Simulation summary

Task: estimate the r²SCAN result for Ni at the Σ5 (310)[001] symmetric tilt grain boundary in bcc Mo (substituting on the most compressed Mo site, one solute atom per 0.78 nm²) (remark: this method missed its lab check).
Answer: energy of the segregated solute minus that of the solute on a substitutional site in bulk Mo -0.03 eV